Simulation summary

The Be-Zn pair (Be_Ga–Zn_Ga) in wurtzite GaN (P63mc) (spin-polarized, total moment 1 μB at charge state -1 and 0 μB at charge state -2) was studied in HSE06 hybrid DFT (remark: the pair isn't bound at some charges; such energies were too low in their lab check), where its vertical emission energy for radiative capture of an electron by the defect in charge state -1 equals 1.40 eV, its optical ionization energy (vertical) for electron detrapping from charge -2 equals 2.62 eV, its vertical emission energy for radiative hole capture at charge state -2 equals 0.59 eV and its E_abs for hole photoemission to the valence band from q = -1 (vertical) equals 1.81 eV.

Within rev-vdW-DF2, the elementary step (CH3)2NNH2* → CH3N(CH2)NH2* + H* on the Ru(0001) surface precovered by 1.9 chd nm⁻² (1.59 nm² cell, chd: 1,3-cyclohexadiene) is found to have a r(C···H) of the scissile bond in the transition structure of 1.40 Å, a TS imaginary mode frequency with a frozen slab (absolute value) of 838 cm⁻¹, a q_ads(TS), net Bader charge of -0.02 e and a ΔZPE‡ (forward) of -0.15 eV.